Calculated properties

alpha-aluminium oxide, missing aluminum atom paired with a carbon dopant on an aluminum site (VAl–CAl), q = +2, S = 2, approximate C1 symmetry by r2SCAN on HSE06 geometries (remark: the ground state is unsure) => spin population summed over all Al atoms -0.07 electrons, spin population summed over all C atoms 0.00 electrons, spin population summed over all O atoms 4.07 electrons